Computed values

According to RPA@r2SCAN, Cr3Nb2N5 (space group P-6m2) has a formation energy of -0.65 eV per atom.
At the SOGGA level, ZnCuO2 (space group P3m1) shows a formation energy of -0.88 eV per atom.